Computed values

We ran DFT (PBEsol) on the (10-11) surface plane of TiPt2Al4 [R-3m, rhombohedral] (d_slab = 10.9 Å) and found that its density of states N(E) averaged over approximately EF ± 0.2 eV is 0.602 states/eV per atom, its maximum spin magnetic moment on a single atom is 0.000 μB and its spin polarisation in the vicinity of the Fermi level is 7.52 %.

When the (11-20) surface plane of Zr2InN [R-3m, rhombohedral] (d_slab = 8.1 Å) is calculated with r2SCAN meta-GGA, the density of states N(E) averaged over approximately EF ± 0.2 eV is 0.544 states/eV per atom.